According to HISS, the (11-20) face of RbCrSe2 (R-3m, No. 166) (3.8 Å thick film) has a maximum local spin moment of 3.241 μB.
According to MACE-MPA-0+D3(BJ) (machine-learned potential), Ag3Sc2AlO6 (C2/m, No. 12) has a Voigt–Reuss–Hill shear modulus of 54.80 GPa, a Young's modulus (Voigt–Reuss–Hill average) of 145.3 GPa, a max. Γ phonon freq. (computed cell) of 635.5 cm⁻¹, an energy of mixing ΔE_mix (reference states: AgAlO2 and AgScO2, both in space group R-3m) of 25.55 meV atom⁻¹, a Poisson's ratio ν_H in the Hill approximation of 0.326 and an isotropic aggregate V_P of 6.071 km s⁻¹.
At the HSE12 level, Na_Ta (site 1 of 2) in 4Hc-TaSe2 (substituted fraction x = 1/12) (remark: doubtful: a label or description may not fit the structure that was computed) shows an electronic density of states near the Fermi level (within about 0.4 eV) of 0.447 states/eV per atom.
At the r2SCAN+SOC level, MgYPdAu (F-43m) shows an electronic density of states near the Fermi level (within about 0.2 eV) of 0.507 states/eV per atom and a Fermi velocity averaged over the Fermi surface of 6.960 10⁵ m/s.
According to r2SCAN meta-GGA, Fr2MoCl6 (Fm-3m, No. 225) has an a-axis length of 10.53 angstrom.
At the r2SCAN+D3(BJ) level, As substituting for Se (site 5 of 6) in Sn2SSe3 (P1) (1 in 12) shows a computed gap between the highest occupied and lowest unoccupied levels of 0.000 eV.
According to r2SCAN meta-GGA, Hf4SnC2As (P-6m2) (remark: doubtful: the average over energy may be far from the value at the Fermi level itself, and can even change the other way) has an electronic density of states near the Fermi level (within about 0.4 eV) of 0.301 states/eV per atom.
According to vdW-DF2, neutral V_Ti in K2TiWN4 (I-4, No. 82) (40-atom cell, chemical potentials of the pure elements) (remark: doubtful: it includes the strain energy of another functional's geometry) has a defect formation enthalpy ΔH_f of 11.3 eV.
According to r2SCAN meta-GGA, neutral O_i in AuCu2Sn3 (P-3m1, No. 164) (calculated in a cell of 36 atoms) has an electronic density of states near the Fermi level (within about 0.4 eV) of 0.326 states/eV per atom.
At the DFT (PBEsol) level, Ca2Ir2GaSi (P4mm, No. 99) shows a V/N of 20 Å^3/atom.
According to HSE06 hybrid DFT, the (010) surface of Sc3Co2Si4 (C2/m) (7.8 Å film) (remark: doubtful: it includes the strain energy of another functional's geometry) has a surface energy of 2.0 J/m².
At the rVV10 level, CsCl-type H4NCl (P-43m, No. 215) shows a V/N of 9 Å^3/atom.
At the r2SCAN meta-GGA level, the (100) face of InAu3Sn (Pmmn, No. 59) (7.4 Å thick film) shows an electronic density of states near the Fermi level (within about 0.2 eV) of 0.354 states/eV per atom.
At the HSE06 hybrid DFT level, the (100) face of Pd4Au3Al (I4/mmm, No. 139) (4.1 Å thick film) (remark: doubtful) shows an electronic density of states near the Fermi level (within about 0.2 eV) of 0.170 states/eV per atom.
According to r2SCAN meta-GGA, Si_Ti (12-fold site) in Ti5Se4 (I4/m, No. 87) (substituted fraction x = 1/15) has an a-axis length of 9.793 angstrom, a lattice parameter c of 3.407 angstrom, an average nearest-neighbor distance at the 12-coordinate dopant site of 2.820 angstrom and a relative variation of the volume per atom of -0.252 %.
At the HSE06 hybrid DFT level, the (100) face of Ag2GaBO4 (I-4, No. 82) (9.7 Å thick film) shows a conduction band minimum below the vacuum level of 3.8 eV.
According to DFT (PBEsol), Se_V in InVO4 (Cmcm, No. 63) (substituted fraction x = 1/6) has a ΔE_sub of 7.1 eV.
According to PET-OMat-S (machine-learned potential), Hf3MnN (Cmcm) (remark: without LO-TO splitting) has a highest optical phonon frequency at Γ of 509 cm⁻¹.
At the HSEsol level, the (110) face of Gd2Ge2O7 (C2/m, No. 12) (16.6 Å thick film) shows an ionization energy of 7.4 eV.
At the r2SCAN+D3(BJ) level, a neutral Ga interstitial in In3GaTeSe3 (Pmn21) (32-atom cell) shows a max. displacement of host atoms of 0.142 angstrom.
According to MACE-MPA-0 (machine-learned potential), BaScAuS3 (P21/m, No. 11) has a ΔH_f of -1.5 eV/atom.
According to r2SCAN meta-GGA, the (010) face of ordered PbSe0.5Te0.5 (Pmn21, No. 31) (12.6 Å thick film) (remark: doubtful: the cell's symmetry or starting geometry may have kept it from a lower structure) has a surface energy of 0.2 J/m².
According to rev-vdW-DF2, MnPd2O6 (P-31m, No. 162) has a ΔH_f of -0.9 eV/atom.
According to DFT (PBEsol), the (110) face of PdNiZnIn (F-43m, No. 216) (4.3 Å thick film) has a surface energy of 1.2 J/m².